Simulation summary

amorphous InGaZnO_x (In/Ga/Zn molar ratio 2/1/3), Zn atom (bonded to 4 O at 1.92 to 2.13 Å) (the higher in coupling of 2 such), no defects, quench #2 by HSE06 on r2SCAN geometries (remark: such values missed their lab check; a learned potential made the glass) -> quadrupole coupling C_Q of ⁶⁷Zn 22.6 MHz
WC (tungsten carbide) (P-6m2, hexagonal), suspended 1.33 nm diameter [0001]-oriented nanowire, 38-atom W19C19 repeat unit, axial transport at 300 K by PBEsol + non-self-consistent spin-orbit coupling on rescaled r2SCAN geometries (remark: not checked against measurements; partly reconstructed from the ideal cut; functionals differ widely on its moments; the k-mesh may miscount a channel) -> ballistic conductance 9.91 G₀, ballistic conductance per cross-sectional area 0.554 ×10¹⁵ S/m², ratio to the bulk's ballistic conductance per area 2.32, ratio to the bulk's conductivity (at the same constant relaxation time) 1.49
an adlayer of CHC on Pt(111), 1.29 nm² cell by rev-vdW-DF2 (remark: the surface itself rearranges; at best metastable in rev-vdW-DF2; may be far too high, as forms that rebuild the surface were set aside) -> mean formation energy per adsorbate (7.0 per nm², against CH4(g) and H2(g)) 3.42 eV, mean formation energy per adsorbate (7.8 per nm², against CH4(g) and H2(g)) 3.71 eV
glassy Ga2O3, O atom (bonded to 3 Ga; 3.20 Å from the defect) at an O vacancy holding one H (charge +1; as H on metal; the missing O was bonded to 3 Ga; nearest metals Ga at 1.7 Å, Ga at 2.5 Å, Ga at 2.6 Å, Ga at 3.6 Å and Ga at 3.6 Å) by HSE06 on r2SCAN geometries (remark: such values missed their lab check; a learned potential made the glass; includes a lasting rearrangement of the glass) -> quadrupole coupling C_Q of ¹⁷O 6.09 MHz
reaction Ru(C2H5)Cp(CO)2* → Ru(cyclo[CCHCHCHCH])(C2H5)(CO)2* + H* on Ru(0001) precovered with 10.1 O per nm², surface cell area 1.59 nm² by optB88-vdW//rev-vdW-DF2 (remark: the same calculation in rev-vdW-DF2 missed its lab check on clean surfaces' barriers; any barrier to entering the layer is left out) -> energy of the transition state relative to the gas-phase reactant -0.09 eV
the aqueous cleavage of the Si-Si bond of SiH2(OH)-Si(SiH3)(GeH3)2 (a cluster model of SiGe) by OH⁻, 3 further explicit waters, etchant at 1 mol/L, direct path with no adduct by ωB97M-V/SMD//B3LYP-D4 (remark: this method missed its lab check) -> Gibbs energy barrier at 25 °C (largest rise from the reactants or any minimum reached first) 71.0 kJ/mol, log10 of the Eyring rate per bond in s⁻¹ (25 °C, 1 mol/L of etchant) 0.4, log10 of the second-order Eyring rate constant per bond in L mol⁻¹ s⁻¹ (25 °C, dilute limit) 2.5
single Sb atom adsorbed on a free-standing buckled antimonene monolayer by r2SCAN+rVV10 -> most stable charge with Fermi level in mid gap 0.00 e
c-indium oxide, H at an interstitial site, charge +1, C1 symmetry, local vibrational mode: the 3rd highest of 4, a bend or wag of H across its bond to O by DFT (r2SCAN) -> harmonic wavenumber 876 cm-1, harmonic wavenumber (D in place of the defect's H) 641 cm-1, harmonic wavenumber (¹⁸O in place of ¹⁶O at an O 0.99 Å from the defect's H) 874 cm-1
3-hexyne adsorbed on amorphous HfO2 with 6.7 OH per nm², molecular adsorbate, areal density 0.84 nm⁻² by HSE06-D3//r2SCAN+rVV10 (remark: not checked against measurements; one small patch, and a learned potential made the glass) -> adsorption energy (negative if bound) -1.10 eV
the gas-phase dissociation TiF2Cl⁻ → TiF2⁻ + Cl by ωB97M-V//ωB97X-D3(BJ) (remark: not checked against measurements; a ground state's spin is unsure) -> dissociation energy at 0 K 5.13 eV
amorphous SiO2 with 4.1 OH/nm², (cyclopentadienyl)tris(dimethylamido)hafnium adsorbed on a full inhibitor layer of benzotriazole (bound by benzotriazole + OH* → C6H4N3* + H2O; 2.1 per nm²), less one molecule per cell,, 1.45 nm² supercell by optB88-vdW//r2SCAN+rVV10 (remark: not checked against measurements; one patch of a glass that a learned potential made; the reference layer relaxed to a lower form; the slab has a lower form) -> molecular adsorption energy (negative if bound) -1.25 eV
Sc2Pt (Pnma, orthorhombic), crystal structure from r2SCAN, cell edges b, a, c in order of increasing length by DFT (PBEsol) -> ballistic conductance per area (across the (111) plane) 0.387 ×10¹⁵ S/m²
solid In(acac)(Me)2, molecular crystal, space group P-1, Z = 2 in the primitive cell by rev-vdW-DF2 (remark: this method missed its lab check on differences between like compounds; melting and decomposition are ignored; this method overstates metal-organics' vapor pressures, on average over tenfold; this functional's sublimation energies depend on the pseudopotentials) -> log10 of the vapor pressure in Pa (0 °C) -0.7, log10 of the vapor pressure in Pa (25 °C) 0.8, log10 of the vapor pressure in Pa (50 °C) 2.0, log10 of the vapor pressure in Pa (100 °C) 3.9, sublimation temperature at a vapor pressure of 1 Torr 326 K
bare W(110), (cyclopentadienyl)tris(dimethylamido)hafnium adsorbed on a full inhibitor layer of diethyl sulfide (bound by Et2S → C2H5S* + C2H5*; 2.7 per nm²), 1.48 nm² cell by r2SCAN+rVV10 -> shortest distance from the molecule's H to an inhibitor's H 2.13 Å, height of the precursor's Hf above the undisturbed layer's top heavy atom 2.8 Å, net Bader charge of the adsorbed molecule 0.00 e
wurtzite GaN alloyed with Gd at 16.7% of the cation sites, (0001) film, biaxial strain ε = -3%, one Ga40Gd8N48 quasirandom cell, lowest-lying unconstrained +P to −P path found, 48 f.u. by r2SCAN+rVV10 (remark: 4f levels left out) -> volume per cation site (at the transition state) 24.27 Å³, c/a ratio (at the transition state) 1.724, calculated band gap (at the transition state) 2.03 eV
Si3N4 on (111)-oriented Si, N atom (bonded to 2 Si at 1.65 to 1.67 Å with an angle of 120°; 0.0 Å from the defect's centre; 0.8 Å into the amorphous Si3N4 from the interface) at an N dangling bond (backed by two Si) (charge -1; 0.8 Å into the amorphous Si3N4 from the interface) in a stack by PBEsol ΔSCF on HSE06 geometries (remark: atoms' shifts narrowly missed their lab check; one small model of the interface) -> core-level N 1s binding-energy shift (relative to the same atom without the defect) -2.57 eV, initial-state part of the N 1s shift (relative to the same atom without the defect) -1.91 eV, final-state (screening) part of the N 1s shift (relative to the same atom without the defect) -0.66 eV